- bare CoSi₂(111) slab whose topmost trilayer is Si–Co–Si, O atom (in O3Ru; bonded to Ru, and to Si of the surface; O-Ru 2.01 Å, O-surface Si 1.62 Å) of reacted RuO4 (split into O3Ru (on Co and Si) and O (on Co and Si)), adsorbate coverage of 0.91 per nm²: r2SCAN ΔSCF on r2SCAN+rVV10 geometries (remark: not checked against measurements; other products may be lower) O 1s binding energy shift relative to O bonded to Ru in gas-phase RuO₄ (work function of the adsorbate-free surface added) -4.77 eV, O 1s BE shift, initial-state part (adsorbate-free surface WF added, reference: O bonded to Ru in gas-phase RuO₄) -2.06 eV, O 1s BE shift due to final-state effects, referenced to O bound to Ru in RuO₄ vapor (WF of the adsorbate-free surface added to the BE) -2.71 eV
- monoclinic (P21/c) ZrO2 with Y on 12.5% of the cation sites and compensating vacancies on 3.12% of the O sites, clamped to the polar phase's (001) plane at -2% biaxial strain, in its own lowest orientation, one quasi-random Zr28Y4O62 cell: PBEsol (remark: not checked against measurements) shortest lattice parameter of the pseudocubic cell 4.988 Å, middle pseudocubic lattice parameter 5.163 Å, length of the longest pseudocubic cell edge 5.406 Å